First-principles data

| compound | symmetry | functional | enthalpy of formation [eV atom⁻¹] | measured |
|---|---|---|---|---|
| Pr2OS2 | P21/c | r²SCAN+rVV10 | -2.90 | - |
| ZnInGaO₄ | R3m, no. 160 | HSE | -1.73 | - |
| BaBi2Nb2O9 | I4/mmm | r²SCAN+rVV10 | -2.52 | - |
| Li7BiO6 | R3 | r²SCANh | -1.80 | - |
| RuVO₄ | Cmmm, no. 65 | r²SCAN | -1.88 | - |
| Mg₂ZnN₂ | I4/mmm, no. 139 | HSE | -0.55 | - |
| Zn₂VN₃ | Cmc2₁, no. 36 | r²SCAN | -0.59 | - |
| KNa₂AsO₄ | I4̄2m, no. 121 | r²SCAN | -1.89 | - |
| SrZnGe₂ | Cmcm, no. 63 | r²SCAN | -0.46 | - |
| CsBeBr₃ | R3m, no. 160 | r²SCAN+rVV10 | -1.54 | - |
| Dy₄Ir₇Ge₆ | Im3̄m, no. 229 | r²SCAN | -0.96 | - |
| Rb₂Sn₃O₇ | Pnma, no. 62 | HSE | -1.66 | - |
| Mg₄Sb₂O₉ | P3̄c1, no. 165 | HSE | -2.21 | - |
| Na₂Bi₄O₇ | C2/c, no. 15 | r²SCAN+rVV10 | -1.43 | - |
| RbLa₂Ti₂NbO₁₀ | P4mm, no. 99 | r²SCAN | -3.34 | - |
| CsAlO2 | Fd-3m | r²SCAN | -2.76 | - |
| Y6PoO12 | R-3 | r²SCAN+rVV10 | -3.35 | - |
| CaSeO₄ | I4₁/a, no. 88 | r²SCAN+rVV10 | -1.88 | CaSeO4 (phase not stated): formation enthalpy = -265.25 kcal/mol (298 K) |
| Ni₆Sn₂Sb | I4mm, no. 107 | r²SCAN+rVV10 | -0.09 | - |
| HoPt₇Si₂ | I4/mmm, no. 139 | r²SCAN | -0.95 | - |
| ScZr₂Bi | P4₂/mmc, no. 131 | r²SCAN | -0.29 | - |
| Gd₂Mo₃O₁₂ | C2/c, no. 15 | r²SCAN | -2.70 | - |
| ScVO3 | Pnma | r²SCAN+U | -3.20 | - |
| Sc₄C₃ | I4̄3d, no. 220 | r²SCAN | -0.64 | - |